{"formula": "LaPd6Al", "sg": "P4/mmm", "xc": "r2SCAN meta-GGA", "unscreened plasma energy of the conduction electrons [eV]": 3.22, "minimum unscreened plasma energy over polarizations [eV]": 3.12, "lowest plasmon energy [eV]": 10.00, "solar absorptance αs (opaque) [%]": 45, "visible transmittance T_vis at a film thickness of 10 nm [%]": 20, "spectral width of the hyperbolic regime [eV]": 0.00}